With DFT (LDA), we obtain for O in P42/mnm a net magnetic moment μ of 1.0 μB/atom.